formula & symmetry & system & theory & result \\
\hline
Rb5LiNiSi2O8 & C2/c & - & r2SCAN+U & density of states effective mass for electrons 32 m_e; N$_{C}$ (300 K) 4.5e+21 cm^-3; CB1–CB2 separation 0.00 eV; hole DOS effective mass 21 m_e; effective density of states for holes at room temperature 2.4e+21 cm^-3; valence-band separation E$_{v1}$ − E$_{v2}$ 0.00 eV \\
Tl$_{2}$PbPuS$_{4}$ & P2/m & - & r2SCAN+rVV10 & hole effective mass along b 0.25 m_e; hole mass m$_{h}$ at 2 degrees from [101] 0.31 m_e; hole mass m$_{h}$ at 6 degrees from [10$\bar{1}$] 2.9 m_e \\
NbIn$_{2}$ & P4/mmm & - & r2SCAN & plasma frequency ω$_{p}$ 4.22 eV; rms Fermi velocity ⟨v_F²⟩^(1/2) 6.81 ×10⁵ m/s; resistivity–mean free path product (ρλ) 19.4 ×10⁻¹⁶ Ω m²; ħω_p,min 1.92 eV; ħω_p (max) 4.98 eV; ρ$_{0λ}$ along the best axis 14.0 ×10⁻¹⁶ Ω m² \\
Ho2NiGe6 & Amm2 & - & r2SCAN & plasma frequency ω$_{p}$ 4.11 eV; rms Fermi velocity ⟨v_F²⟩^(1/2) 7.64 ×10⁵ m/s; resistivity–mean free path product (ρλ) 23.8 ×10⁻¹⁶ Ω m²; ħω_p,min 2.37 eV; ħω_p (max) 4.99 eV; ρ$_{0λ}$ along the best axis 16.5 ×10⁻¹⁶ Ω m² \\
ZrAs$_{2}$O$_{7}$ (zirconium pyroarsenate) & P2$_{1}$/c & - & r2SCAN & average net Bader charge per Zr atom 2.81 e; average net Bader charge per As atom 2.92 e; average net Bader charge per O atom -1.24 e \\
MnCl$_{2}$ (manganese chloride) & P$\bar{3}$m1 & - & r2SCAN+U+rVV10 & V$_{zz}$ at the Mn nucleus 0.81 ×10²¹ V/m²; quadrupole asymmetry parameter for manganese 0.00; magnitude of e²qQ/h at the Mn site 6.45 MHz; highest ν$_{NQR}$(Mn) 1.94 MHz; V$_{zz}$ at the Cl nucleus -2.32 ×10²¹ V/m²; quadrupole asymmetry parameter for chlorine 0.00 \\
ScZr$_{2}$NiIr$_{2}$Al$_{3}$ & Amm2 & 193Ir Mössbauer spectrum & r2SCAN & isomer shift (IS) at the Ir site relative to Ir metal 1.98 mm/s \\
SrLaAu$_{2}$ & P4/mmm & - & r2SCAN & average net Bader charge per Sr atom 1.36 e; average net Bader charge per La atom 1.48 e; average net Bader charge per Au atom -1.42 e \\